{"formula": "YMn3V3Ge6", "sg": "P6mm", "xc": "PET-OMat-S (machine-learned potential)", "enthalpy of formation [eV/atom]": -0.40}
{"formula": "orthorhombic C₂SiTi", "sg": "No. 25", "case": "fixed PbSiC₂ cell", "xc": "rev-vdW-DF2", "near-Fermi-level density of states (DOS, window half-width ≈ 0.2 eV) [states/eV per atom]": 0.664, "mean magnitude of the group velocity on the Fermi surface [10⁵ m/s]": 2.849}